Calculated properties

Q: What does r²SCAN+rVV10 give for Hf2TiC2 in C2/m, no. 12?
A: The modulus of elasticity in shear is 135 GPa and the Young's modulus is 327 GPa.

Task: estimate the r²SCAN result for the Pd13B2 (01-1) surface in P-1, no. 2.
Answer: work function 4.56 eV